Calculated properties

According to HSE06, an As vacancy near the interface of pseudomorphic In0.5Ga0.5P on GaAs(001) (7.7 Å into the GaAs from interface 1, at a site bonded to 4 Ga) (remark: one site in one model; a metastable level; this method missed its lab check) has an ET,vert(+1→0) − EV(GaAs) of 1.16 eV, a reorganisation energy released in charge state 0 after vertical charge transition from +1 of 0.41 eV, an ET,vert(0→+1) − EV(GaAs) of 0.37 eV, a reorganisation energy released in charge state +1 after vertical charge transition from 0 of 0.39 eV and a mass-weighted atomic displacement on charge capture or emission, ΔQ (+1/0) of 6.2 amu^½ Å.
At the HSE06 level, a Ga vacancy near the interface of HfO2 on GaAs(110) (1.1 Å into the GaAs from interface 2, the lower (110) face of GaAs against HfO2, at a site bonded to 3 As + 1 O) (remark: one site in one model; one charge is only metastable; the defect moves or rebonds away from this site; this method missed its lab check; includes rebonding) shows an ET,vert(+1→0) − EV(GaAs) of 0.76 eV, a reorganisation energy released in charge state 0 after vertical charge transition from +1 of 0.82 eV and a mass-weighted atomic displacement on charge capture or emission, ΔQ (+1/0) of 10.7 amu^½ Å.